DFT results

[r2SCAN+SOC] CdInSbS (space group R3m), (11-20) surface, 4.4 Å film (remark: doubtful: it includes the strain energy of another functional's geometry): surface formation energy = 0.30 J m⁻²